First-principles data

Q: What does rev-vdW-DF2 give for an ordered monolayer of the phosphonic acid C6H7O3P (R-PO(OH)2 → RPO3H* + H*, R = phenyl, H* on a surface anion) on bare monoclinic HfO2(-111) (4.58 molecules per nm², 2 per cell) (remark: a proton has passed between the heads, so the equation gives their average form)?
A: The mean number of bonds to the surface is 1.5 per molecule and the mean bond length from the molecule's O to the surface's Hf is 2.19 Å.